First-principles data

amorphous HfO2 with 6.7 OH per nm², tris(methylcyclopentadienyl)yttrium adsorbed on a full inhibitor layer of butanethiol (bound by BuSH + OH* → C4H9S* + H2O; 3.3 per nm²), less one molecule per cell,, 1.19 nm² cell by optB88-vdW//r²SCAN+rVV10 (remark: not checked against measurements; one patch of a glass that a learned potential made) -> molecular E_ads, negative for exothermic adsorption -1.65 eV
W(110) (clean surface), HfCl4 adsorbed on a full inhibitor layer of (dimethylamino)dimethyl(3,3,3-trifluoropropyl)silane (bound by SiMe2(C2H4CF3)(NMe2) → SiC6H13NF3* + CH3*; 1.3 per nm²), 1.48 nm² supercell by r²SCAN+rVV10 (remark: not checked against measurements; the inhibitors move aside, over an unknown barrier) -> molecular E_ads, negative for exothermic adsorption -1.91 eV
Ru(0001) (clean surface), bis(ethylcyclopentadienyl)ruthenium adsorbed on a full inhibitor layer of 1-octanethiol (bound by OctSH → C8H17S* + ½ H2; 5.7 per nm²), 1.57 nm² supercell by rev-vdW-DF2//r²SCAN+rVV10 (remark: not checked against measurements) -> molecular E_ads, negative for exothermic adsorption -0.38 eV
clean TiN (100) facet, tricarbonyl(trimethylenemethane)ruthenium adsorbed on a full inhibitor layer of benzaldehyde (bound by benzaldehyde → benzaldehyde*; 2.2 per nm²), 1.78 nm² supercell by r²SCAN+rVV10 (remark: not checked against measurements) -> molecular E_ads, negative for exothermic adsorption -0.53 eV
amorphous SiO2 with 4.1 OH/nm², bis(ethylcyclopentadienyl)ruthenium adsorbed on a full inhibitor layer of phenylphosphonic acid (bound by PhPO3H2 + OH* → PC6H6O3* + H2O; 3.4 per nm²), 1.45 nm² supercell by HSE06-D3(BJ)//r²SCAN+rVV10 (remark: not checked against measurements; one patch of a glass that a learned potential made; the slab has a lower form) -> molecular E_ads, negative for exothermic adsorption -0.76 eV